Computed values

The etch step (*CH2)(*O)2SiF + HF(g) + NH3(g) → (*CH2)(*O)SiF2 + *OH + NH3(g) (HF breaking the Si-O back bond, with NH3 as the proton's relay; CH2 in place of one of the site's O neighbours) on SiO2(101) surface in the α-cristobalite phase with a silanol number of 4.9 OH/nm² (single silanols) (1.63 nm² cell) was studied in HSE06-D3(BJ)//r2SCAN+rVV10 (remark: not checked against measurements; a lower adsorbed state, with the proton already passed, may exist), where its pre-reaction coadsorption energy of the two molecules (negative values indicate binding) equals -1.47 eV.